Computed values

When Ti on B's site in BN (F-43m) (charge -1, spin 1, about Td symmetry, nucleus: B with 4 N at 1.53 to 1.57 Å, 5.13 Å from the atom with the most spin, mean of 12 alike) is calculated with HSE06 (remark: in a test radical the isotropic part was over 25% off the all-electron value), the isotropic ¹¹B hyperfine coupling a is 0.25 MHz and the axial ¹¹B hyperfine coupling b (A∥ = a + 2b) is 0.15 MHz.